According to LAK, Au5MgP (P4/mmm, tetragonal) has a density of states within about 0.2 eV of the Fermi level of 0.318 states/eV per atom.
At the WC level, Fe4MnV5 (P4/mmm, tetragonal) (remark: doubtful) shows a density of states within about 0.2 eV of the Fermi level of 1.316 states/eV per atom, a spin polarisation near the Fermi level of 0.86 % and a largest spin moment on one atom of 0.907 μB.
At the PBEsol level, WTa3CN2 (Imm2, orthorhombic) shows a density of states within about 0.2 eV of the Fermi level of 0.315 states/eV per atom.
According to LDA, Ge6SiC (P3m1, trigonal) (-3.6% (0001) biaxial strain, out-of-plane dimension fixed) has a density of states within about 0.2 eV of the Fermi level of 0.094 states/eV per atom.
According to PBEsol+D3, InSb (indium antimonide) (C2/m, monoclinic) has a density of states within about 0.2 eV of the Fermi level of 0.527 states/eV per atom and a mean Fermi velocity of 11.45 10⁵ m/s.
According to r²SCAN, Ru2ScKO6 (P4/mmm, tetragonal) (at 6 GPa) has a density of states within about 0.2 eV of the Fermi level of 0.533 states/eV per atom.
At the WC level, GaFe6Ge (P-6m2, hexagonal) ((0001)-plane biaxial strain: -2%) shows a density of states within about 0.2 eV of the Fermi level of 0.680 states/eV per atom, a spin polarisation near the Fermi level of -13.05 % and a largest spin moment on one atom of 2.171 μB.
According to r²SCAN+SOC, Mn2La (Fd-3m, cubic) (remark: not the ground state) has a density of states within about 0.2 eV of the Fermi level of 1.108 states/eV per atom, a largest spin moment on one atom of 3.658 μB and a largest orbital moment on one atom, in size of 0.020 μB.
According to PBEsol, AgV7 (I4/mmm, tetragonal) (remark: doubtful: the average over energy may be far from the value at the Fermi level itself, and can even change the other way) has a density of states within about 0.2 eV of the Fermi level of 1.064 states/eV per atom.
According to HSE06, Ga2CuPtSr (P4/nmm, tetragonal) ((001)-plane biaxial strain: +0.5%) (remark: doubtful) has a density of states within about 0.2 eV of the Fermi level of 0.390 states/eV per atom.
According to r²SCAN, Al4Cu4NiCo (Cm, monoclinic) (uniaxial strain ∥ [001]: -0.5%) has a density of states within about 0.2 eV of the Fermi level of 0.515 states/eV per atom, an energy relative to the unstrained cell of 0.174 meV/atom and a uniaxial stress, positive in tension of -0.682 GPa.
According to SCAN+rVV10, MoW4Ta2 (R-3m, rhombohedral) (uniaxial strain ∥ [0001]: +1.2%) has a density of states within about 0.2 eV of the Fermi level of 0.373 states/eV per atom.